Computed values

1. ordered In1.5Al1.5N2As (space group Cm), neutral nitrogen vacancy defect (next to 3 Al), 36-atom host supercell: HSEsol density of states within about 0.4 eV of the Fermi level 0.128 states/eV per atom
2. α-Ta2C (space group P-3m1), nickel substitutional on tantalum, substitution level 1/18: DFT-PBEsol density of states within about 0.4 eV of the Fermi level 0.357 states/eV per atom
3. Cu3AsSe4 (space group I-42m), Ta substituting for Cu (site 2 of 2), 1 in 15: DFT-HSE06 (remark: doubtful: the run may have ended in a false, metastable or unconverged electronic or spin state) density of states within about 0.4 eV of the Fermi level 0.216 states/eV per atom
4. Ti3Pd5 (space group P4/mmm), Nb substituting for Ti (next to 9 Pd and 5 Ti), 1 in 12: optB88-vdW density of states within about 0.4 eV of the Fermi level 0.803 states/eV per atom
5. Mg3Zn8Sn (space group P3m1), neutral Zn vacancy (site 3 of 4), 36-atom cell: DFT (LDA) density of states within about 0.4 eV of the Fermi level 0.319 states/eV per atom
6. YZr2Cu9 (space group R-3m), neutral yttrium on the zirconium site, 36-atom host supercell: AM05 density of states within about 0.4 eV of the Fermi level 0.720 states/eV per atom
7. Ca2Rh3Zn (space group R-3m), lithium substitutional on zinc, substitution level 1/4: DFT-r2SCAN density of states within about 0.4 eV of the Fermi level 0.843 states/eV per atom
8. Ca3Ag2Zn2P4 (space group P-3m1), yttrium substitutional on calcium (next to 3 Ag, 6 P and 3 Zn), substitution level 1/9: BEEF-vdW density of states within about 0.4 eV of the Fermi level 0.164 states/eV per atom